| Formula | Symmetry | Case | Theory | Atomic volume [Å³/atom] |
|---|---|---|---|---|
| Cd<sub>2</sub>Rh<sub>3</sub>Nb | No. 123 | - | MS-PBEl | 16.3 |
| Pt3Au2Cu | P-3m1 | -1.5% uniaxial strain along [1-100] | GGA-PBEsol | 15.0 |